Crystal  Space group  Theory  Elastic constant (C44) [GPa]  Elastic constant (C55) [GPa]  Elastic constant (C66) [GPa]
V6FeRu  Cmmm  r2SCAN  138  66.4  66.8